DFT results

## NH$_{2}$/H-terminated Si(100)-(2×1) (one of each per dimer, all NH$_{2}$ on the same side of the dimer row), gain peak (mostly the antisymmetric N-H stretch of weakly hydrogen-bonded NH2 bonded to Si) in the infrared difference spectrum (after less before, reacting groups only, field normal to the surface, 20 cm-1 line width) of the step N-H* + SiMe3(NMe2) → N-SiMe3* + HNMe2, A$_{cell}$ = 1.2 nm²
r²SCAN+rVV10 results
remark: not checked against measurements; this method's intensities are noisy on Si and Ge, and weak ones by twofold or more; the product may have lower forms
infrared intensity gained (per cell, as that of one line of the same height): 6.2 km/mol